| compound | space group | system | method | ionisation energy [eV] |
|---|---|---|---|---|
| ordered Cd₀.₂Zn₀.₈Se₀.₈Te₀.₂ | R3m, No. 160 | (11-20) surface, 4.1 Å thick layer | r2SCAN | 5.98 |
| Na2ThF6 | P-31m | (11-20) surface, 11.3 Å film | PBEsol | 7.90 |
| wurtzite-derived Mg₂SbN₃ | - | (100) surface, 15.4 Å thick layer | vdW-DF3-opt2 | 5.15 |
| Al₂Ga₃InAs₆ | C2, No. 5 | (100) surface, 12.1 Å thick layer | PBEsol | 5.09 |